formula  system  theory  remark  length of the breaking Zn-C bond in the transition state [Å]  transition-state imaginary-mode wavenumber with immobile slab atoms, sign dropped [cm^-1]  net Bader charge on the adsorbate in the activated complex [e]  zero-point energy contribution to the forward activation barrier [eV]
reaction Zn(C2H5)(acac)* → Zn(acac)* + C2H5* on Mo(110)  acac: acetylacetonate  rev-vdW-DF2  a reactant or product has no intact minimum  2.25  37  -1.54  -0.05